Simulation summary

| Compound | System | Method | Remark | H trapping energy relative to the H interstitial 6.8 Å into 4H-SiC (positive = bound), E_F = E_V of 4H-SiC [eV] | E_bind(H) w.r.t. H_i 6.8 Å into 4H-SiC, positive if bound, E_F = E_midgap of 4H-SiC [eV] |
|---|---|---|---|---|---|
| C on Si's site with added H near the interface of nitrided SiO2 on 4H-SiC(11-20) | depth 0.9 Å in 4H-SiC, interface 1 | DFT (r2SCAN) | one site in one model; the passivant doesn't stay bonded at the defect; not checked against measurements | 3.26 | 3.26 |